{"formula": "trigonal ZnIrAsO6", "sg": "P-31c, No. 163", "xc": "DFT (r2SCAN)", "electrons per atom (filled shells, As 4p)": 1.1, "band centre from the Fermi level (filled shells, As 4p) [eV]": -6.92, "electrons per atom (filled shells, O 2p)": 4.9, "band centre from the Fermi level (filled shells, O 2p) [eV]": -4.34}
{"formula": "tetragonal YAg2Al2", "sg": "I4/mmm, No. 139", "xc": "DFT (r2SCAN)", "electrons per atom (filled shells, Y 4d)": 2.0, "band centre from the Fermi level (filled shells, Y 4d) [eV]": -1.96, "electrons per atom (filled shells, Ag 4d)": 9.7, "band centre from the Fermi level (filled shells, Ag 4d) [eV]": -5.70, "electrons per atom (filled shells, Al 3p)": 2.5, "band centre from the Fermi level (filled shells, Al 3p) [eV]": -3.09}
{"formula": "Eu2GeSe4", "sg": "P21", "xc": "r²SCAN+rVV10", "electrons per atom (filled shells, Eu 5d)": 1.3, "electrons per atom (filled shells, Eu 4f)": 6.9, "band centre from the valence band top (filled shells, Eu 4f) [eV]": -0.20, "electrons per atom (filled shells, Ge 4s)": 1.3, "band centre from the valence band top (filled shells, Ge 4s) [eV]": -10.86, "electrons per atom (filled shells, Ge 4p)": 2.2}
{"formula": "tetragonal Mn2NiRhN", "sg": "P4/mmm, No. 123", "xc": "DFT (r2SCAN)", "electrons per atom (filled shells, N 2p)": 4.4, "band centre from the Fermi level (filled shells, N 2p) [eV]": -6.07}
{"formula": "monoclinic RhPd2Sn4", "sg": "C2/m, No. 12", "xc": "DFT (r2SCAN)", "electrons per atom (filled shells, Rh 4d)": 8.5, "band centre from the Fermi level (filled shells, Rh 4d) [eV]": -2.53, "electrons per atom (filled shells, Pd 4d)": 9.3, "band centre from the Fermi level (filled shells, Pd 4d) [eV]": -3.56, "electrons per atom (filled shells, Sn 5s)": 1.5, "band centre from the Fermi level (filled shells, Sn 5s) [eV]": -7.34}
{"formula": "MgHf3N", "sg": "Cmcm", "xc": "DFT (r2SCAN)", "electrons per atom (filled shells, Hf 5d)": 3.0, "band centre from the Fermi level (filled shells, Hf 5d) [eV]": -1.92, "electrons per atom (filled shells, N 2p)": 4.1, "band centre from the Fermi level (filled shells, N 2p) [eV]": -5.40}
{"formula": "tetragonal LiCuTe", "sg": "P4/nmm, No. 129", "xc": "DFT (r2SCAN)", "electrons per atom (filled shells, Cu 3d)": 9.9, "band centre from the valence band top (filled shells, Cu 3d) [eV]": -2.81, "electrons per atom (filled shells, Te 5s)": 1.8, "band centre from the valence band top (filled shells, Te 5s) [eV]": -12.00, "electrons per atom (filled shells, Te 5p)": 5.0, "band centre from the valence band top (filled shells, Te 5p) [eV]": -3.53}
{"formula": "Nb4MoSn2Si", "sg": "I4/mcm", "xc": "DFT (r2SCAN)", "electrons per atom (filled shells, Sn 5p)": 2.8, "band centre from the Fermi level (filled shells, Sn 5p) [eV]": -3.49, "electrons per atom (filled shells, Si 3p)": 2.8, "band centre from the Fermi level (filled shells, Si 3p) [eV]": -4.12}
{"formula": "Th3Pt4Al4", "sg": "Immm", "xc": "DFT (r2SCAN)", "electrons per atom (filled shells, Th 6d)": 2.8, "band centre from the Fermi level (filled shells, Th 6d) [eV]": -2.99, "electrons per atom (filled shells, Th 5f)": 0.6, "band centre from the Fermi level (filled shells, Th 5f) [eV]": -2.32, "electrons per atom (filled shells, Pt 5d)": 8.9, "band centre from the Fermi level (filled shells, Pt 5d) [eV]": -4.09}
{"formula": "tetragonal Cr2PaSbO8", "sg": "I-4m2, No. 119", "xc": "r²SCAN+U", "electrons per atom (filled shells, Cr 3d)": 4.0, "band centre from the valence band top (filled shells, Cr 3d) [eV]": -4.14, "electrons per atom (filled shells, Pa 6d)": 1.5, "band centre from the valence band top (filled shells, Pa 6d) [eV]": -5.36, "electrons per atom (filled shells, Pa 5f)": 1.4, "band centre from the valence band top (filled shells, Pa 5f) [eV]": -3.74}
{"formula": "monoclinic Rb5UO6", "sg": "C2/m, No. 12", "xc": "DFT (r2SCAN)", "electrons per atom (filled shells, Rb 4p)": 5.9, "band centre from the valence band top (filled shells, Rb 4p) [eV]": -10.01, "electrons per atom (filled shells, U 6d)": 1.8, "band centre from the valence band top (filled shells, U 6d) [eV]": -2.55, "electrons per atom (filled shells, U 5f)": 2.5, "band centre from the valence band top (filled shells, U 5f) [eV]": -1.53}
{"formula": "rhombohedral Pd2CuAu", "sg": "R3m, No. 160", "xc": "DFT (r2SCAN)", "electrons per atom (filled shells, Pd 4d)": 9.4, "band centre from the Fermi level (filled shells, Pd 4d) [eV]": -2.37, "electrons per atom (filled shells, Cu 3d)": 9.8, "band centre from the Fermi level (filled shells, Cu 3d) [eV]": -2.04, "electrons per atom (filled shells, Au 5d)": 9.7, "band centre from the Fermi level (filled shells, Au 5d) [eV]": -4.18}
{"formula": "tetragonal LaPtAlGe2", "sg": "I4mm, No. 107", "xc": "DFT (r2SCAN)", "electrons per atom (filled shells, Al 3p)": 2.0, "band centre from the Fermi level (filled shells, Al 3p) [eV]": -3.80, "electrons per atom (filled shells, Ge 4s)": 1.4, "band centre from the Fermi level (filled shells, Ge 4s) [eV]": -8.75, "electrons per atom (filled shells, Ge 4p)": 2.7, "band centre from the Fermi level (filled shells, Ge 4p) [eV]": -3.56}
{"formula": "cubic Bi3ReO8", "sg": "I213, No. 199", "xc": "DFT (r2SCAN)", "electrons per atom (filled shells, O 2p)": 4.9, "band centre from the valence band top (filled shells, O 2p) [eV]": -2.80}
{"formula": "monoclinic Pb6As2PI3", "sg": "C2/m, No. 12", "xc": "r²SCAN+rVV10", "electrons per atom (filled shells, Pb 6s)": 1.9, "band centre from the Fermi level (filled shells, Pb 6s) [eV]": -8.28, "electrons per atom (filled shells, Pb 6p)": 1.7, "electrons per atom (filled shells, As 4s)": 1.6, "band centre from the Fermi level (filled shells, As 4s) [eV]": -10.81, "electrons per atom (filled shells, As 4p)": 3.8}
{"formula": "Fe6NiRh", "sg": "Cmmm", "xc": "DFT (r2SCAN)", "electrons per atom (filled shells, Fe 3d)": 6.7, "band centre from the Fermi level (filled shells, Fe 3d) [eV]": -2.91, "electrons per atom (filled shells, Ni 3d)": 8.7, "band centre from the Fermi level (filled shells, Ni 3d) [eV]": -3.21, "electrons per atom (filled shells, Rh 4d)": 8.4, "band centre from the Fermi level (filled shells, Rh 4d) [eV]": -3.47}